First-principles data

ωB97M-V//r2SCAN+rVV10 gives the reaction AsH3(g) + H* → AsH2* + H2(g) (exchange with a surface group; the two bonds swap partners) at a surface Si atom that is rebonded to a step on hydrogen-terminated Si(001)-2×1 surface with SB steps in the rebonded configuration (slab model with a 4.73 nm² lateral cell) (remark: not checked against measurements; a lower path may exist) an activation energy from the adsorbed state of 2.55 eV, a transition state energy with respect to the isolated reactants of 2.22 eV, a reverse barrier from the adsorbed products of 2.64 eV and an overall reaction barrier, maximum energy rise from any state to a subsequent state, including product desorption of 2.55 eV.

RPBE//r2SCAN+rVV10 gives the etch step (*O)3Si(OH) + H2O(g) → (*O)2Si(OH)2 + *OH (H2O breaking the Si-O back bond) on amorphous SiO2 with 4.1 OH per nm² (at a site where one Si atom starts bonded to O at 1.59, O at 1.61, O at 1.64, O at 1.65 Å, 1.45 nm² cell) (remark: r2SCAN+rVV10 missed its lab check on barriers; a higher saddle may lie on the way; one patch of a glass that a learned potential made; one site of one small amorphous model; the surface is metastable, as it has a lower form) an activation energy from the adsorbed state of 1.79 eV, a TS energy relative to separated reactants of 1.34 eV and a reverse barrier of 2.23 eV.

ωB97M-V//r2SCAN+rVV10 gives the reaction Hf(NMe2)4 → HfC6H18N3* + C2H6N(H)* (in which the surface's O-H bond parts, with what it took from the surface in brackets; Hf(NMe2)4 = tetrakis(dimethylamido)hafnium) on hydroxylated monoclinic HfO2(-111), with 2.3 terminal OH and 2.3 bridging OH per nm² (1.31 nm² cell) (remark: r2SCAN+rVV10 missed its lab check on barriers) an activation barrier from the adsorbed state of 1.30 eV and a TS energy relative to separated reactants of -2.05 eV.

r2SCAN+rVV10 gives the reaction OH* + CF3COOH → O2CCF3* + H2O (surface group's replacement) on hydroxylated m-ZrO₂(-111), OH_br density = 4.5 nm⁻² (br = bridging) (slab model with a 1.33 nm² lateral cell) (remark: not checked against measurements; a barrierless path may exist; a higher saddle may lie on the way; a lower path may exist; the product isn't quite the equation's; the saddle covers only a later part of the step) an activation barrier relative to the start of the reaction pathway of 0.04 eV, a transition state energy with respect to the isolated reactants of -1.73 eV, a reverse barrier from the adsorbed products of 0.24 eV and an overall reaction barrier, maximum energy rise from any state to a subsequent state, including product desorption of 1.02 eV.

optB88-vdW//r2SCAN+rVV10 gives the reaction Mo(NtBu)2(NMe2)2 → C12H29MoN4* + H* (by C-H scission; Mo(NtBu)2(NMe2)2 = bis(tert-butylimido)bis(dimethylamido)molybdenum) on clean (110) facet of W (1.48 nm² of surface per supercell) (remark: r2SCAN+rVV10 missed its lab check on barriers) an activation barrier from the adsorbed state of 0.47 eV and a TS energy relative to separated reactants of -4.32 eV.

r2SCAN+rVV10 predicts that the reaction Cl* + H* → HCl(g) (recombinative desorption) at the two atoms of one dimer (Si-Cl and Ge-H) on otherwise H-covered Si0.5Ge0.5(001)-2×1, strained to the lattice of Si (−2.0%) (2.36 nm² cell) (remark: this method missed its lab check on barriers; no saddle was found; one random arrangement of the alloy) has a forward reaction barrier, Ea,fwd of 2.63 eV.

rev-vdW-DF2//r2SCAN+rVV10 gives the reaction N-H* + RuCpEt(CO)2 → N-Ru(C5H5)(CO)2* + C2H6 (RuCpEt(CO)2 = dicarbonyl(cyclopentadienyl)(ethyl)ruthenium) on amorphous Si₃N₄ surface with 4.3 NH₂ nm⁻² and 4.3 NH nm⁻² (1.16 nm² of surface per supercell) (remark: r2SCAN+rVV10 missed its lab check on barriers; its edge-sharing tetrahedra may be unusually reactive; one patch of a glass that a learned potential made; the slab has a lower form) an activation barrier from the adsorbed state of 2.13 eV and a TS energy relative to separated reactants of 1.43 eV.

RPBE//r2SCAN+rVV10 predicts that the reaction C2H2(g) → C2H2* (addition to dangling bonds; one C atom bonds to each site) at neighbouring atoms of two dimers in one row (bare Ge and bare Ge) on 2×1-reconstructed clean Ge(001) (slab model with a 2.56 nm² lateral cell) (remark: r2SCAN+rVV10 missed its lab check on barriers) has an activation energy from the adsorbed state of 0.79 eV, a transition state energy with respect to the isolated reactants of 0.81 eV and a reverse barrier of 0.36 eV.

rev-vdW-DF2//r2SCAN+rVV10 gives the reaction O-AlCl2* + H2O → O-AlCl(OH)* + HCl (co-reactant's ligand exchange; following O-H* + AlCl3 → O-AlCl2* + HCl; the grafted Al is bonded to one O and two OH of the surface) on hydroxylated α-Al₂O₃(0001) with 15.3 bridging OH/nm² (slab model with a 1.37 nm² lateral cell) (remark: r2SCAN+rVV10 missed its lab check on barriers; a lower path may exist; the products lie above the transition state; the saddle covers only part of the step) an activation energy from the adsorbed state of 0.32 eV, a transition state energy with respect to the isolated reactants of -0.35 eV and an overall reaction barrier, maximum energy rise from any state to a subsequent state, including product desorption of 0.88 eV.

ωB97M-V//r2SCAN+rVV10 gives the reaction SiH3* → SiH2* + H* (decomposition of an adsorbed fragment; the group's H moves to a surface C atom that is bonded to its site) at two bonded surface atoms (Si-SiH3 and bare C) on otherwise H-terminated 4H-SiC(11-20) (slab model with a 1.07 nm² lateral cell) (remark: r2SCAN+rVV10 missed its lab check on barriers) a forward reaction barrier, Ea,fwd of 1.29 eV and a reverse barrier of 1.92 eV.

optB88-vdW//r2SCAN+rVV10 gives the reaction AlMe2(OiPr) → AlCH3* + CH3* + C3H7O* (in which further bonds part too; AlMe2(OiPr) = isopropoxodimethylaluminium) on clean (0001) facet of Co (0.84 nm² of surface per supercell) (remark: r2SCAN+rVV10 missed its lab check on barriers; a higher saddle may lie on the way; a lower path may exist; other bonds change too) an activation barrier from the adsorbed state of 0.90 eV, a TS energy relative to separated reactants of -0.79 eV and a greatest barrier out of a local minimum on the reaction path of 0.94 eV.

r2SCAN+rVV10 gives the reaction Mo(CO)6 → Mo(CO)5* + CO* on pristine NiAl(110) (0.92 nm² of surface per supercell) (remark: this method missed its lab check on barriers) an activation barrier from the adsorbed state of 0.02 eV and a TS energy relative to separated reactants of -0.89 eV.

HSE06-D3(BJ)//r2SCAN+rVV10 predicts that the reaction Al (adatom) + Si (top layer) → Al (top layer) + Si (adatom) (an adatom's exchange into the top layer) on clean Si(001)-2×1 at an in-plane strain of +3.0% (slab model with a 2.51 nm² lateral cell) (remark: not checked against measurements; a bare dimer is flat rather than buckled in some state; its electronic state is in doubt; on this stretched face a flat dimer may be lower) has a forward reaction barrier, Ea,fwd of 0.81 eV and a reverse barrier of 0.77 eV.